DFT results

compound  symmetry  case  theory  remark  result
NaNO  P21/c  Cl on O's site, site 4e at 0.03 0.15 0.86, in equilibrium with the phases into which the crystal would decompose  r²SCAN with HSE06 band edges  -  formation energy at the VBM for charge state +1 0.97 eV; formation energy at the VBM for charge state 0 2.40 eV; formation energy at the VBM for charge state -1 5.21 eV
CdPtGeO5  C2/c  Cd on Pt's site, in equilibrium with the phases into which the crystal would decompose  r²SCAN with HSE06 band edges  further charges may be stable  formation energy at the VBM for charge state -1 2.56 eV; formation energy at the VBM for charge state -2 3.30 eV
cubic silicon dicarbodiimide  Pn-3m  phosphorus incorporated on the silicon sublattice, in equilibrium with the phases into which the crystal would decompose  r²SCAN with HSE06 band edges  The perfect crystal gains by a distortion that a defect or a carrier set off in another calculation, so it is probably unstable at 0 K, and these numbers are for the undistorted form  formation energy at the VBM for charge state +1 -1.35 eV; formation energy at the VBM for charge state 0 2.44 eV; formation energy at the VBM for charge state -1 5.55 eV
orthorhombic Mg3S2Se  Immm  interstitial magnesium, in the growth that favours it most  r²SCAN with HSE06 band edges  further charges may be stable  formation energy at the VBM for charge state +2 -1.54 eV; formation energy at the VBM for charge state +1 1.36 eV
orthorhombic Ag2SSnTe2  Cmc21  hydrogen in an interstitial position, in the growth that favours it most  r²SCAN+rVV10 with HSE06 band edges  further charges may be stable  formation energy at the VBM for charge state +1 1.07 eV; formation energy at the VBM for charge state 0 1.54 eV; formation energy at the VBM for charge state -1 1.91 eV
Ta2O3(TeO3)2  P21/c  F on O's site, site 4e at 0.28 0.07 0.91, in the growth that favours it most  r²SCAN with HSE06 band edges  further charges may be stable  formation energy at the VBM for charge state +1 -2.33 eV; formation energy at the VBM for charge state 0 1.07 eV; formation energy at the VBM for charge state -1 4.98 eV
thortveitite-type Sc2Ge2O7  C2/m  Ge on Sc's site, in the growth that favours it most  r²SCAN with HSE06 band edges  The perfect crystal gains by a distortion that a defect or a carrier set off in another calculation, so it is probably unstable at 0 K, and these numbers are for the undistorted form  formation energy at the VBM for charge state +1 -2.82 eV; formation energy at the VBM for charge state 0 1.99 eV; formation energy at the VBM for charge state -1 5.29 eV
Be2Ge2As3P  C2  P vacancy, in the growth that favours it most  r²SCAN with HSE06 band edges  further charges may be stable  formation energy at the VBM for charge state 0 1.99 eV; formation energy at the VBM for charge state -1 2.67 eV